At the GGA-PBEsol level, ordered Mg0.25Zn0.75S0.75Te0.25 (P3m1) shows a volume per atom of 22 Å³/atom.